HfThCu₇Ba₁₆Te₇O₄₈ (space group P4/mmm, tetragonal)
functional: r2SCAN+U
mean atomic volume: 14.0 Å³ per atom